CSiSnTi [Pmn21]; DFT-LDA; near-Fermi-level density of states (DOS, window half-width ≈ 0.2 eV): 0.589 states/eV per atom
GeBi2Sb2Te7 [P3m1]; rev-vdW-DF2; average volume per atom: 32.5 Å³ per atom